formula, space group, case, theory, remark, result
zinc-blende silicon carbide, -, "Gd atom occupying a C lattice site (GdC), charge state +3, Gd relaxed off-center", PBEsol (partly with r2SCAN force constants) + T-matrix, "not checked against measurements; the defect's scattering is probably a little low; a charged defect's resonance can depend on the cell's size; from a small supercell, whose images affect the defect strongly", lowest phonon scattering resonance frequency (sharp or broad) from phase-shift analysis 2.4 THz
aqueous [Ce(C2H3O3)(H2O)7]²⁺, -, "dodecahedral, doublet, ligand bound by 1 carboxyl O, protonated at alcohol O; ligand, in any protonation state: glycolate", B3LYP-D4/C-PCM with no outer waters, -, harmonic wavenumber of the highest-frequency mode 3838 cm⁻¹
oxygen vacancy near the HfO2/Si(001) interface, -, interface 1 (upper Si(001) against HfO2) + 2.7 Å into a-HfO2, r2SCAN, one site in one model; one charge is only metastable; a nearby site is lower; a lower state of another sort isn't counted; a lower structure may be missing; the same calculation in HSE06 missed its lab check, "ε(+2/+1) − E_VBM, Si 1.32 eV; ε(+2/0) − E_VBM, Si 1.19 eV"
Mo_Ti at the coincidence-site interface between C54 TiSi2(001) and 3C-SiC(111) terminated by Si, -, "Ti-site substitution at 3.4 Å from the interface plane, 0.59 nm² of interface per solute atom, supercell of 3:7 surface unit cells, rotated 10.7°, strain on SiC 1.6% and 1%, cell setting with a shortest and c longest", r2SCAN, "not checked against measurements; an idealized interface, with no sites tried inside the SiC", energy change on moving the solute from a substitutional site in bulk TiSi2 to the segregation site 0.07 eV
α-quartz SiO2, P3221, "Zr on Si's site next to interstitial Cu, charge +1, atom: O with 1 Si at 1.63 Å, 1 Zr at 2.00 Å and 1 Cu at 2.04 Å, 2.0 Å from the defect", HSE06 ΔSCF on r2SCAN geometries, such values missed their lab check, O 1s core-level shift relative to the perfect crystal 0.53 eV
Al (aluminum), Fm-3m, "random distribution of Ir on the Al sublattice, 2.9 defects per 100 lattice sites, static lattice, directionally averaged", r2SCAN + Kubo-Greenwood on PBEsol geometries, -, residual resistivity ρ0 12.0 uOhm cm; residual electrical resistivity normalized by defect concentration 4.2 μΩ cm per % of sites
adsorbate-free β-Si3N4(10-10), -, "surface Si atom (bonded to 4 N; 0.6 Å below the adsorbate-free surface's top heavy atom; one of 3 alike) beside intact adsorbed HNMe2, adsorbed at an areal density of 0.76/nm²", PBEsol ΔSCF on r2SCAN+rVV10 geometries, "its lab check passed, but had no case like this; a bond of the surface opens", "Si 2p3/2 binding energy (referenced to the vacuum level of the adsorbate-free surface, calibrated to one measured line) 108.10 eV; Si 2p3/2 binding energy shift relative to the substrate peak 0.83 eV"
perovskite BaTiO3 with 1 Cd for Ba in 8 formula units, -, "stress-free, space group Amm2, pseudocubic axes a ≤ b ≤ c, single domain at 0 K and fixed strain", LDA, "the same calculation in r2SCAN+rVV10 missed its lab check; a very soft mode makes the permittivity uncertain along one axis; functionals disagree over twofold along one direction; functionals give different space groups; the cell is polar, so this may be a frozen ferroelectric's response; one mode may be slightly unstable", average static permittivity ⟨εs⟩ 217; static κ along the a axis 520; static relative permittivity along the b axis 65.0; c-axis static κ 65.0
HfSiO4, I41/amd, "Al on Si's site next to Si on Hf's site, in its lowest form at each charge", r2SCAN, not checked against measurements, "relaxation volume at charge -2, Fermi level at the top of the valence band 8.5 Å³; relaxation volume (charge state -2, electron reservoir at the CBM) 0.6 Å³"
gaseous Co(MeCp)(chd), -, "name: (1,3-cyclohexadiene)(methylcyclopentadienyl)cobalt", PBE0-D3(BJ)//ωB97X-D3(BJ), not checked against measurements; the double hybrid and the other functionals disagree, IP_vert 6.47 eV; adiabatic ionization energy (AIE) 6.10 eV; adiabatic EA 0.03 eV; anion VDE 0.38 eV
*CH2CCHC(CH2)O → *CH2C(O)CHCCH + *H on NiAl(100) (Al-terminated), -, -, rev-vdW-DF2, -, "C-H bond length in the transition state (breaking bond) 1.65 Å; magnitude of the imaginary frequency at the transition state in the rigid-slab approximation 878 cm⁻¹; total net Bader charge of the adsorbed species in the TS geometry -3.49 e; ZPE correction to Ea,fwd -0.14 eV"
the reaction HI* → H* + I* on Si-terminated tetragonal WSi2(112) precovered with 4.8 Cl per nm², -, 1.24 nm² cell, RPBE//rev-vdW-DF2, -, ΔETS relative to the clean surface (gas-phase reference for both) 0.90 eV